{"formula": "N-decorated O vacancy near the interface of amorphous La2O3 on amorphous SiO2", "case": "1.8 Å into the amorphous La2O3 from interface 1", "xc": "HISS", "remark": "one site in one model; a metastable level in HSE06; the passivant doesn't stay bonded at the defect; includes a wider rearrangement of the stack; an unsure charge correction; the same calculation in HSE06 missed its lab check", "(+3/+2) charge transition level above the a-La2O3 VBM [eV]": 2.58}
{"formula": "interstitial-type H defect near the boundary of non-crystalline La2O3 on non-crystalline HfO2", "case": "1.2 Å into the amorphous La2O3 from interface 1, bonded to 1 O at charge +1, bonded to 3 La at charge -1", "xc": "DFT-HSE06", "remark": "one site in one model; includes a wider rearrangement of the stack; not converged with the cell's size; this method missed its lab check", "(+1/-1) charge transition level above the a-La2O3 VBM [eV]": 3.01, "trap level (+1/-1) below E_C of a-La2O3 [eV]": 1.71, "(+1/-1) charge transition level above the a-HfO2 VBM [eV]": 3.70, "trap level (+1/-1) below E_C of a-HfO2 [eV]": 1.85}